* a-InGaZnO (In:Ga:Zn = 2:1:1), O atom (bonded to 1 In, 1 Ga and 2 Zn; 3.56 Å from the defect) at an O vacancy holding one H (charge -1; as H on metal; the missing O was bonded to 1 In and 2 Ga; nearest metals Ga at 1.9 Å, Ga at 2.0 Å, In at 2.3 Å, In at 3.0 Å and Zn at 3.5 Å): r2SCAN meta-GGA (remark: not checked against measurements; a learned potential made the glass; it may ionize in a larger cell; metals trap two of the electrons, and in HSE06 such forms are almost never as stable as charge +1; without the cell's charged background, about 0.2 eV higher per unit of positive charge; with the core hole its sign may differ) initial-state O 1s binding-energy shift (relative to its element's mean in the defect-free film) 0.03 eV, initial-state O 1s binding-energy shift (relative to the same atom without the defect) -0.16 eV
* HCOOH* → CHOH* + O* on Mo(321) precovered with 7.2 Cl/nm², surface cell area 1.11 nm²: harmonic transition-state theory on rev-vdW-DF2 (remark: this method missed its lab check on clean surfaces' barriers; the layer rearranges into a higher form than its reference, and a lower one may exist) log10 of the forward rate constant in s⁻¹ (200 °C) 9.9, log10 of the forward rate constant in s⁻¹ (300 °C) 10.5, log10 of the forward rate constant in s⁻¹ (400 °C) 10.9, log10 of the backward rate constant in s⁻¹ (300 °C, per site at unit coverages) 1.2
* Si2Ta [P6222, #180], S_i diffusion, host Si pushed off its site and replaced by S in the relaxed initial state: RPBE on rescaled r2SCAN geometries (remark: not checked against measurements; reaching this path from the most stable site may cost more) migration barrier for diffusion along [001] (without zero-point energy) 0.63 eV, migration barrier for diffusion along [001] (with zero-point energy from r2SCAN) 0.61 eV
* H-terminated Si(110) (one H per surface Si atom), etch step (*Si)(*SiH)2SiF + HF(g) + H2O(g) → (*Si)(*SiH)SiF2 + *SiH2 + H2O(g) (HF breaking the Si-Si chain bond, with H2O as the proton's relay), 1.25 nm² surface cell: r2SCAN+rVV10 Si-F distance at the transition state (a bond that the reaction forms) 1.72 Å, O-H distance at the transition state (a bond that the reaction forms) 0.98 Å, Si-H distance at the transition state (a bond that the reaction forms) 1.75 Å, F-H distance at the transition state (a bond that the reaction breaks) 1.76 Å, O-H distance at the transition state (a bond that the reaction breaks) 1.41 Å, Si-Si distance at the transition state (a bond that the reaction breaks) 2.55 Å
* a Ga dangling bond (backed by three N) near the interface of SiO2 on the polar faces of GaN, 0.7 Å into the GaN from interface 1, the Ga face, (0001), of GaN against SiO2, total charge 0, reaction: among the atoms of Ga-H + HF, a step that breaks Ga-H and F-H and forms Ga-F, Ga-H and H-H: HISS (remark: one path at one site in one model; an end point may not be fully relaxed; the path dips below its start; not checked against measurements) energy of the initial state relative to the neutral passivated site alone and HF in the gas -0.58 eV
* gas-phase dissociative electron attachment e⁻ + ZrCl4(NCMe) → ZrCl3(NCMe)⁻ + Cl, NCMe: acetonitrile: r2SCAN-D4//ωB97X-D3(BJ) (remark: not checked against measurements) thermochemical threshold energy at 0 K 1.74 eV
* α-cristobalite SiO2(101) with 4.9 single silanols per nm², band of the antisymmetric C-H stretch of CH3 bonded to Al (6 modes per cell) at the reacting site after the step O-SiMe3* + [AlMe2(OiPr)]2 → O-Al2Me3(OiPr)2* + SiMe4 (earlier: SiMe3(NMe2) binds at O-H and loses NMe2 as HNMe2), 1.6 nm² cell: DFT (PBEsol) (remark: the product may have lower forms) mean length of the stretching bonds 1.106 Å
* BPSG dielectric containing three boron and two phosphorus atoms per 14 silicon atoms (represented by Si28B6P4O75), reaction P-O + HBr → P-Br + H-O of one molecule with one P-O bond, at a representative 1.56 Å P–O bond, attacked P coordinated by 4 O, leaving O by 1 P and 1 Si, P–O–Si angle 143°: r2SCAN+rVV10 (remark: this method missed its lab check on reaction energies; the glass is a bond-switching model; other bonds change too; includes a lasting rearrangement of the glass) reaction energy (from the free gas and the empty glass, negative if favourable) 1.05 eV
* gaseous ZrEt4, name: tetraethylzirconium: G0W0@ωB97X-D3(BJ)//ωB97X-D3(BJ) (remark: not checked against measurements) binding energy of occupied level 7 (counted from the highest, with levels of like energy grouped) 15.3 eV, binding energy of occupied level 8 (counted from the highest, with levels of like energy grouped) 19.6 eV, binding energy of occupied level 9 (counted from the highest, with levels of like energy grouped) 23.5 eV, binding energy of occupied level 10 (counted from the highest, with levels of like energy grouped) 35.9 eV
* hydrolytic Si–N scission mediated by aqueous HF in a Si(NH2)3-NH2 cluster representing silicon nitride, associative pathway, 3 additional explicit waters, etchant concentration 1 mol/L: ωB97M-V/SMD//B3LYP-D4 (remark: this method missed its lab check; the change with temperature is unreliable; another of the molecules may react from a side branch more easily; ωB97M-V's Si-N barriers are far below those from measured etch rates) Gibbs energy barrier at 80 °C (largest rise from the reactants or any minimum reached first) 40.1 kJ/mol, log10 of the Eyring rate per bond in s⁻¹ (80 °C, 1 mol/L of etchant) 6.9
* perovskite BaTiO3 with 4 Sr for Ba and 4 Zr for Ti in 8 formula units, one quasi-random cell, stress-free, space group P1, pseudocubic axes a ≤ b ≤ c: DFT-LDA (remark: the same calculation in PBEsol on the r2SCAN+rVV10 structure missed its lab check) optical permittivity along a 5.36, optical permittivity along b 5.30, optical permittivity along c 5.34
* a-InGaZnO (In:Ga:Zn = 2:1:3), Ga atom (bonded to 5 O at 1.88 to 2.11 Å), sample 3, generated by quenching, no defect introduced: HSE06 on r2SCAN geometries (remark: such values missed their lab check; a learned potential made the glass) quadrupole coupling C_Q of ⁷¹Ga -6.0 MHz
* rock-salt MgO, B–B complex (B_Mg–B_Mg), charge +1, spin 1/2, about C2 symmetry, nucleus: B with 3 O at 1.43 to 1.49 Å, 1 B at 1.82 Å and 3 Mg at 2.43 to 2.44 Å, part of the defect and with the most spin, mean of 2 alike: HSE06 hybrid DFT (remark: this charge is never the stable one; in a test radical the isotropic part was over 25% off the all-electron value) principal ¹¹B hyperfine value (smallest in size) 150 MHz, principal ¹¹B hyperfine value (middle in size) 150 MHz, principal ¹¹B hyperfine value (largest in size) 235 MHz, core-polarization part of the isotropic ¹¹B hyperfine coupling -27.2 MHz
* IrF5 on the (100) surface of iridium: detailed balance with unit sticking on RPBE//rev-vdW-DF2 (remark: the same calculation in rev-vdW-DF2 missed its lab check on binding energies) log10 of the desorption rate constant in s⁻¹ (200 °C) -9.7, log10 of the desorption rate constant in s⁻¹ (300 °C) -4.8, log10 of the desorption rate constant in s⁻¹ (400 °C) -1.4
* pristine Ru(0001), surface Ru atom (bonded to 9 Ru, and to Ti of the adsorbate; level with the adsorbate-free surface's top heavy atom) beside intact adsorbed TiI4, adsorbed at an areal density of 0.99/nm²: PBEsol ΔSCF on r2SCAN+rVV10 geometries (remark: its lab check passed, but had no case like this; partly dissociated, with a bond stretched by over 18%; at best metastable, as a reacted form is lower) core-level Ru 3d5/2 binding energy (from the Fermi level, calibrated to one measured line) 279.64 eV, core-level Ru 3d5/2 binding-energy shift (relative to the substrate's own line) -0.35 eV
* the reaction Co(tmeda)Cl2* → CoCl2* + tmeda* on Si-terminated CoSi2(111), tmeda: tetramethylethylenediamine: harmonic transition-state theory on rev-vdW-DF2 (remark: this method missed its lab check on barriers; a lower minimum than the products' lies just after the saddle) log10 of the backward rate constant in s⁻¹ (300 °C, per site at unit coverages) 1.8
* Al2O3 on GaN(0001), O atom (bonded to 3 Al at 1.81 to 1.97 Å; 1.6 Å from the defect's centre; 3.4 Å into the amorphous Al2O3 from the interface at the N face (000-1) of GaN) at interstitial H (charge +1; 2.1 Å into the amorphous Al2O3 from the interface at the N face (000-1) of GaN) in a stack: PBEsol ΔSCF on HSE06 geometries (remark: atoms' shifts narrowly missed their lab check; one small model of the interface; the glass has partly ordered; includes a wider rearrangement of the stack) core-level O 1s binding-energy shift (relative to the mean line inside the amorphous Al2O3 without the defect) 0.73 eV, initial-state part of the O 1s shift (relative to the mean line inside the amorphous Al2O3 without the defect) 0.91 eV, final-state (screening) part of the O 1s shift (relative to the mean line inside the amorphous Al2O3 without the defect) -0.18 eV
* an extra B atom in amorphous TiSi, relaxed from the largest voids, mean over sites: RPBE on r2SCAN geometries (remark: the same calculation in r2SCAN missed its lab check; a learned potential made the glass; the glass settled further at some sites; single hops understate the barrier to diffusion) barrier of the easiest single hop 0.75 eV, solution energy at the easiest hop's saddle (against bulk B) 0.82 eV
* zircon-type O4SiZr, N–La complex (N_O–La_Zr), charge +1, spin 1/2, about C1 symmetry, nucleus: N with 1 O at 1.37 Å, 1 Si at 1.81 Å, 1 Zr at 2.26 Å and 1 La at 2.64 Å, part of the defect and with the most spin: HSE06 hybrid DFT (remark: a lower, rearranged state exists) principal ¹⁴N hyperfine value (smallest in size) 0.69 MHz, principal ¹⁴N hyperfine value (middle in size) 2.76 MHz, principal ¹⁴N hyperfine value (largest in size) 112 MHz, core-polarization part of the isotropic ¹⁴N hyperfine coupling -36.3 MHz
* HfZrO4 [Pc], W on Hf's site next to Y on Hf's site, polar orthorhombic phase, Hf and Zr in alternate (001) planes, charge -1, spin 1, about C1 symmetry, nucleus: O with 1 W at 2.10 Å, 2 Zr at 2.17 to 2.25 Å and 1 Hf at 2.23 Å, 2.1 Å from the atom with the most spin: r2SCAN on HSE06 geometries (remark: in a test radical the isotropic part was over 25% off the all-electron value) isotropic ¹⁷O hyperfine coupling a -2.30 MHz, axial ¹⁷O hyperfine coupling b (A∥ = a + 2b) 1.68 MHz
* silicon dangling bond back-bonded to three oxygen atoms near the interface of SiO2 with Si0.75Ge0.25(001) coherently strained to Si, 3.6 Å into the amorphous SiO2 from interface 2, total charge 0, reaction: Si• + H2S → Si-SH + H: LC-ωPBE (remark: one path at one site in one model; not checked against measurements) energy of the initial state relative to the neutral dangling bond alone and H2S in the gas 0.14 eV, energy of the transition state relative to the neutral dangling bond alone and H2S in the gas 0.41 eV, energy of the final state relative to the neutral dangling bond alone and H2S in the gas 0.16 eV
* the reaction Si3H8* → SiH3SiH2SiH2* + H* on Ni/Si-terminated NiSi(111) precovered with 6.9 Cl per nm², 1.16 nm² cell: RPBE//rev-vdW-DF2 (remark: the layer rearranges into a higher form than its reference, and a lower one may exist) reverse activation barrier from the separately adsorbed products 0.46 eV
* Ge(110), with one H on each top Ge atom, etch step (*Ge)(*GeH)GeF2 + H2O(g) → (*GeH)GeF2(OH) + *GeH (H2O breaking the Ge-Ge back bond; once the site has reacted with 1 HF), 1.36 nm² cell: r2SCAN+rVV10 (remark: the saddle covers only part of the step) Ge-O distance at the transition state (a bond that the reaction forms) 2.02 Å, Ge-H distance at the transition state (a bond that the reaction forms) 2.34 Å, O-H distance at the transition state (a bond that the reaction breaks) 1.00 Å, Ge-Ge distance at the transition state (a bond that the reaction breaks) 3.45 Å
* the aqueous conversion of [WO2(C2H4O2)(OH)(H2O)]⁻ (distorted octahedral, singlet, ligand bound by 2 alcohol O) to [WO2(C2H4O2)(OH)]⁻ (trigonal bipyramidal, singlet, ligand bound by 2 alcohol O), balanced by liquid water; ligand, in any protonation state: ethylene glycol: r2SCAN-D4/SMD//B3LYP-D4 with no outer waters (remark: not checked against measurements) standard Gibbs energy change at 25 °C -8.9 kJ/mol